First-principles data

Within HSE, P on Se's site in γ-InSe (R3m) (on the 3a site with 3 In neighbours at a mean 2.65 Å, with the pure elements as reservoirs) (remark: not checked against measurements) is found to have a defect formation energy E^f for a mid-gap Fermi level of 1.56 eV, a stable charge state q at midgap EF of -1 e, a formation energy in the 0 charge state with the Fermi level at the valence band maximum of 1.99 eV and a formation energy in the -1 charge state with the Fermi level at the valence band maximum of 2.14 eV.

An In atom (with a share of the trapped electrons; neighbours O at 2.07, 2.11, 2.20, 2.23 and 2.32 Å; nearest metal In at 2.76 Å; 2.04 Å from the defect) at an O vacancy (charge 0; the missing O was bonded to 3 In; nearest metals In at 1.8 Å, In at 2.0 Å, In at 2.6 Å, Ga at 3.4 Å and Ga at 4.0 Å) in amorphous In-Ga-Zn oxide (In:Ga:Zn = 1:2:1) was studied in HSE06 on r2SCAN geometries (remark: such values missed their lab check, which had only other elements; a learned potential made the glass; includes a lasting rearrangement of the glass), where its ¹¹⁵In nuclear quadrupole coupling constant (C_Q) equals 219 MHz and its asymmetry parameter η of the electric field gradient tensor equals 0.68.

a shorted capacitor of polar (Pca21) Hf0.5Zr0.5O2 (111) between Ru(0001) electrodes (6 cation planes thick, ordered alloy, hcp Ru strained to fit the film, abrupt single-domain model, polarization counted from cubic fluorite, with Al in place of all the outermost cations and 1/2 O removed for each outermost cation at its top interface, polarized toward the top interface, planes counted from the interface that the polarization points away from) was studied in r2SCAN+rVV10 (remark: not checked against measurements), where its average Bader charge of the cations in cation plane 1 equals 2.57 e, its average Bader charge of the cations in cation plane 2 equals 2.67 e, its average Bader charge of the cations in cation plane 3 equals 2.67 e, its average Bader charge of the cations in cation plane 4 equals 2.67 e, its average Bader charge of the cations in cation plane 5 equals 2.67 e and its average Bader charge of the cations in cation plane 6 equals 2.34 e.

An In atom (neighbours O at 2.06, 2.08, 2.14, 2.25 and 2.38 Å; nearest metal In at 3.19 Å; 2.09 Å from the defect) at an O vacancy (charge +1; the missing O was bonded to 4 In; nearest metals In at 2.1 Å, In at 2.1 Å, In at 2.4 Å, In at 2.4 Å and Ga at 3.8 Å) in amorphous InGaO_x (In/Ga = 2/1) was studied in HSE06 on r2SCAN geometries (remark: not checked against measurements; a learned potential made the glass; it may ionize in a larger cell; this method's Ga and In couplings were 30 to 70% too small in two measured radicals; the isotropic part lacks core polarization), where its isotropic part of the ¹¹⁵In hyperfine tensor equals 1034 MHz, its principal hyperfine parameter Aii of ¹¹⁵In (smallest in magnitude) equals 986 MHz, its ¹¹⁵In A-tensor principal value (middle by absolute value) equals 990 MHz and its largest-magnitude principal value of the ¹¹⁵In hyperfine tensor equals 1127 MHz.

Within PBEsol on r2SCAN geometries, Re substituting for Ru at the I2 intrinsic stacking fault on (0001) in Ru (P63/mmc) (remark: not checked against measurements; the reference site may not be converged) is found to have an E_seg at the site nearest the fault plane, negative for binding of 0.017 eV and an E_seg at the most stable site near the fault, negative for binding of -0.018 eV.

An O atom (bonded to 1 In and 3 Zn; 2.84 Å from the defect) at an O vacancy (charge +2; the missing O was bonded to 1 In, 1 Ga and 2 Zn; nearest metals Zn at 1.8 Å, In at 2.1 Å, Zn at 2.5 Å, Ga at 2.7 Å and Zn at 3.1 Å) in amorphous oxide with a metal composition of In:Ga:Zn = 2:1:3 was studied in LAK on r2SCAN geometries (remark: such values missed their lab check; a learned potential made the glass; includes a lasting rearrangement of the glass), where its ¹⁷O quadrupole coupling C_Q (eQV_zz/h) equals -3.93 MHz.

A vacancy of O in MgO (Fm-3m) (charge +1, spin 1/2, about Oh symmetry) was studied in r2SCAN on HSE06 geometries, where its sum of Mg atomic spin populations equals 0.74 electrons and its sum of O atomic spin populations equals 0.26 electrons.

Within r2SCAN+rVV10, the reaction N-H* + Mo(NtBu)2(NMe2)2 → N-Mo(NtBu)2(NMe2)* + HNMe2 (Mo(NtBu)2(NMe2)2 = bis(tert-butylimido)bis(dimethylamido)molybdenum) on non-crystalline Si3N4 with 4.3 surface NH2 and 4.3 surface NH per square nanometer (supercell area of 2.33 nm²) (remark: one patch of a glass that a learned potential made; the slab has a lower form) is found to have a H–N separation at the saddle point for the bond that forms of 1.35 Å, a Mo–N separation at the saddle point for the bond that forms of 2.37 Å, a dTS(N–H) of the bond cleaved in the reaction of 1.27 Å, a dTS(Mo–N) of the bond cleaved in the reaction of 2.20 Å, a lower limit on the imaginary-mode wavenumber at the TS of 1035 cm-1 and a ZPE correction to the transition-state energy, relative to the separated reactants of 0.02 eV.

Within PBE0-D3(BJ)//ωB97X-D3(BJ), the gas-phase dissociation TeCl(OEt) → Te(OEt) + Cl (remark: not checked against measurements) is found to have a bond dissociation energy D_0 of 2.77 eV.

Within r2SCAN on r2SCAN+rVV10 geometries, a Cl atom (in Cl2HHfSe; bonded to Hf; one of 2 alike) of the adsorbed product of the step O-HfCl3* + H2Se → O-HfCl2(SeH)* + HCl (earlier: HfCl4 binds at O-H and loses Cl as HCl) on α-cristobalite SiO2(101) with 4.9 single silanols per nm² (coverage 0.61 per nm²) (remark: the product may have lower forms) is found to have a ground-state partial charge on Cl from Bader analysis of -0.59 e, an atoms-in-molecules (AIM) charge on Cl with the core vacancy present and its charge counted of 0.11 e, a screening electrons gained by the adsorbate with the core hole (Bader count, which overstates charge transfer) of 0.15 and a full span of initial-state Cl 2p3/2 XPS shifts within the set of like atoms (highest − lowest) of 0.28 eV.

Within HSE06 (partly with r2SCAN force constants) + T-matrix and Boltzmann transport, F on P's site in zinc-blende BP (F-43m) (charge +1, 1 unpaired electron, F relaxed off the site, no free-carrier scattering, 1e20 defects/cm³, 300 K, relaxation-time approximation) (remark: the same calculation in r2SCAN missed its lab check on dopants that give free carriers; leaves out scattering by the defect's spin or reorientation; from a small supercell, whose images affect the defect strongly) is found to have a 50% accumulation frequency of the lattice thermal conductivity of 2.7 THz and a MFP below which phonons contribute 50% of the lattice thermal conductivity of 700 nm.

BH2N(CH3)2 on W(110) was studied in rev-vdW-DF2 (remark: this method missed its lab check on binding energies), where its harmonic free energy of adsorption at 10 Pa and 200 °C equals -1.38 eV, its harmonic free energy of adsorption at 10 Pa and 300 °C equals -1.10 eV and its harmonic free energy of adsorption at 10 Pa and 400 °C equals -0.81 eV.

The reaction Si-N + HF → Si-F + H-N of one molecule with one Si-N bond in H-containing amorphous SiOCN (11 at.% H, simulated as Si40O40N18C10H14) (at one 1.73 Å bond picked for a low transition state, with the attacked Si bonded to 3 O and 1 N, and the leaving N to 1 H and 2 Si at angles of 116° and 116° to the bond, at the transition state) was studied in r2SCAN+rVV10 (remark: the glass is a bond-switching model; the highest of 2 saddles), where its Bader charge on the attacked Si atom equals 3.22 e, its net atomic charge of the leaving N from Bader analysis equals -1.79 e, its net Bader charge on the reacting molecule's F equals -0.84 e and its Bader charge on the transferred H atom equals 0.55 e.

Within HSE06 on r2SCAN geometries, an O atom (neighbours Zn at 1.95 Å (which has 4 O), Zn at 2.13 Å (4 O), In at 2.18 Å (5 O), In at 2.30 Å (6 O); 2.21 Å from the defect) at an O vacancy (charge +2; the missing O was bonded to 1 In and 4 Zn; nearest metals Zn at 2.0 Å, Zn at 2.0 Å, In at 2.3 Å, Zn at 2.8 Å and Zn at 2.9 Å) in amorphous InZnO_x (In/Zn = 1/3) (remark: such values missed their lab check; a learned potential made the glass) is found to have a ¹⁷O quadrupole coupling C_Q (eQV_zz/h) of 2.68 MHz and an asymmetry parameter η of the electric field gradient tensor of 0.58.

The removal of one surface atom as AlI3(g) on I-adsorbed Al(111) (θ = 10.9 I/nm², initially adsorbate-free surface) (cell area 0.83 nm²) was studied in r2SCAN+rVV10 (remark: not checked against measurements; a rebuilt layer, which a real surface needn't reach; an upper bound), where its minimum removal energy over the sites sampled, any ligands coming from the surface equals 0.58 eV.

Within DD-PBE0, the O-site N dopant in a-Ga2O3 (O site, first coordination shell in the undefected structure: 3 Ga at 1.82, 1.87, 2.16 Å) (remark: a learned potential made the glass; not checked against measurements, and a related check on crystals missed; a single hole may be bound too weakly; one site in one model) is found to have an effective correlation energy U of -0.19 eV.

Within PBEsol (partly with r2SCAN force constants) + T-matrix and Boltzmann transport, Na at the Ga position (Na_Ga) in zinc-blende GaP (q = -2, defect density 1×10²⁰ cm⁻³, without phonon-carrier scattering) (remark: the same calculation in r2SCAN missed its lab check on dopants that give free carriers) is found to have a κ_lat at 300 K with the defects modeled as pure mass disorder of 69.9 W/(m K).

Al replacing N in the TiN(001)/m-HfO2(010)/TiN(001) stack with 3.7 additional O per square nanometre (interface 1, 2.4 Å from the electrode's outermost plane, site with 5 Ti neighbours, 9.4×10¹³ per cm²) was studied in GGA-PBEsol (remark: one site in one model; the defect moves or rebonds away from this site), where its Bader partial charge of Al equals 2.49 e.

Within r²SCAN, Si_Al at the Σ3 (112)[1-10] STGB in CsCl-type RhAl (one segregated atom for every 0.87 nm² of boundary) (remark: not checked against measurements) is found to have a Rice-Wang change in work of separation per solute atom, solute at its most stable site on either fracture surface (negative if embrittling) of -0.64 eV, a change in ideal work of separation per area, solute in its most stable free-surface site on either side of -0.12 J m⁻² and a surface segregation energy from a substitutional site in bulk RhAl, solute at its most stable site on either fracture surface (negative if bound) of -1.00 eV.

hydroxylated anatase TiO2(001) (4.7 nm⁻² terminal OH) with 6.2 nm⁻² adsorbed HCl (cell area 1.28 nm²) was studied in r2SCAN+rVV10 (remark: from a provisional projection), where its mean H-O ICOHP for added H bonded to 1 O equals -8.73 eV and its mean ICOBI per H–O bond, added H with 1 O neighbours equals 0.70.

Within RPBE//r2SCAN+rVV10, the reaction H* + H* → H2(g) (recombinative desorption) at neighbouring atoms of two dimers in one row (Si-H and Si-H) on hydrogen-terminated Si(001)-2×1 surface with one germanium atom on the nearest equivalent top-layer site that is not bonded to the reacting site (surface supercell of 2.36 nm²) (remark: not checked against measurements) is found to have a ΔE to the non-interacting products (reaction energy) of 2.09 eV, a reaction energy with products still adsorbed of 2.11 eV and a product desorption energy of -0.02 eV.

ZrO2 (polar orthorhombic Pca2₁) doped with La on 6.25% of the cation sublattice and charge-balanced by vacancies on 1.56% of O sites (coherently strained (001) film, -3% biaxial, disorder represented by one Zr30La2O63 quasirandom cell, single ferroelectric domain, 1-axis long, 3-axis parallel to the fluorite-referenced polarization) was studied in GGA-PBEsol (remark: not checked against measurements), where its second-order elastic constant C11 equals 391 GPa, its second-order elastic constant C22 equals 334 GPa, its second-order elastic constant C33 equals 373 GPa, its second-order elastic constant C23 equals 147 GPa, its second-order elastic constant C13 equals 144 GPa and its second-order elastic constant C12 equals 182 GPa.

a free-standing HfO2 slab (parent phase: tetragonal P42/nmc, orientation: (110), cation layers: 6) (indices referred to a 3.6 × 3.6 × 5.2 Å cell, 2 O adsorbed as peroxide per 26 Å² surface cell on each side) was studied in r2SCAN+rVV10 (remark: not checked against measurements), where its (d_1,2 − d_bulk)/d_bulk for cation planes numbered from the surface (mean over both sides of the slab) equals -0.7 %, its (d_2,3 − d_bulk)/d_bulk for cation planes numbered from the surface (mean over both sides of the slab) equals 0.1 % and its (d_3,4 − d_bulk)/d_bulk for cation planes numbered from the surface (mean over both sides of the slab) equals 0.1 %.

Pb-doped, O-deficient anatase TiO2 (1 Pb_Ti + 1 V_O in 16 f.u.) (most stable configuration found, fully relaxed, Pm symmetry, ideal anatase axes, a ≤ b) was studied in r2SCAN+rVV10 (remark: this method missed its lab check; the cell is polar, so this may be a frozen ferroelectric's response), where its soft-mode frequency (E ∥ a) equals 258 cm-1, its soft TO mode frequency for E ∥ b equals 41 cm-1, its soft-mode frequency along the c axis equals 311 cm-1, its relative weight of the soft mode in the phonon part of the permittivity (E ∥ a) equals 0.13, its relative weight of the soft mode in the phonon part of the permittivity (E ∥ b) equals 0.30 and its soft-mode dielectric strength normalised to the sum over all polar phonons (E ∥ c) equals 0.10.

Within ωB97M-V//r2SCAN+rVV10, H2O2 adsorbed on the clean m-ZrO2(-111) surface (coverage 0.75 per nm², reacted: split into O2H (on Zr) and H (on O), 1 O-H bond opened) (remark: other products may be lower) is found to have an E_ads for reactive adsorption from the gas phase (negative if exothermic) of -2.19 eV.

Within HSE06 on r2SCAN geometries, an O atom (bonded to 1 Ga and 3 Zn; 3.46 Å from the defect) at an O vacancy (charge +2; the missing O was bonded to 1 In, 1 Ga and 1 Zn; nearest metals Zn at 2.0 Å, Ga at 2.5 Å, In at 2.5 Å, Zn at 3.2 Å and Ga at 3.6 Å) in amorphous oxide with a metal composition of In:Ga:Zn = 4:2:3 (remark: such values missed their lab check; a learned potential made the glass; the sign means little, as η is near 1) is found to have a ¹⁷O quadrupole coupling C_Q (eQV_zz/h) of 3.18 MHz.

Within PBE0-D3(BJ)//ωB97X-D3(BJ), the gas-phase abstraction RuCl4 + H → RuCl3 + HCl (remark: the same calculation in ωB97M-V missed its lab check on activation energies; a ground state's spin is unsure; a far lower saddle may exist) is found to have an enthalpy of activation at 298 K (doublet pathway, from separated reactants) of -127.8 kJ mol⁻¹.

Within r2SCAN+rVV10, a single Sb adatom on Mo(110) is found to have a d(ad–Mo), shortest, most stable site of 2.71 Å, a vertical adatom height in the most favourable adsorption site, referenced to the clean surface's outermost atom of 2.14 Å, a Bader charge q in the most favorable site of -0.42 e and an absolute Hirshfeld spin moment of the adatom at its most stable site of 0.00 Bohr magnetons.

Within PBEsol on rescaled r2SCAN cells, Pd80Si20, amorphous phase (non-spin-polarized) (remark: not checked against measurements; a learned potential made the glass) is found to have a material density of 10.40 g/cm^3.

Within LAK on r2SCAN geometries, an O atom (bonded to 3 In and 1 Ga; 2.65 Å from the defect) at an O vacancy holding two H (charge +2; as one H on metal and a hydroxyl; the missing O was bonded to 2 In and 1 Zn; nearest metals In at 2.0 Å, In at 2.3 Å, Zn at 2.7 Å, Ga at 3.4 Å and Ga at 3.6 Å) in amorphous InGaZnO4 (remark: such values missed their lab check; a learned potential made the glass; the structure isn't a minimum in HSE06) is found to have a ¹⁷O quadrupole coupling C_Q (eQV_zz/h) of 1.88 MHz.

Within HSE, the Σ29 (520)[001] symmetric tilt grain boundary in diamond-cubic Ge (remark: not checked against measurements; may depend on the cell's size) is found to have a work of separation per unit area of 1.91 J m⁻².

Within r2SCAN+rVV10, tetragonal (P42/nmc) ZrO2 with N on 3.12% of the anion sites and compensating vacancies on 1.56% of the O sites (clamped to the polar phase's (111) plane at -2% biaxial strain, in its own lowest orientation, Zr32O61N2 cell) is found to have a mean atomic charge of Zr from Bader analysis of 2.68 e, a mean atomic charge of O from Bader analysis of -1.35 e and a mean atomic charge of N from Bader analysis of -1.73 e.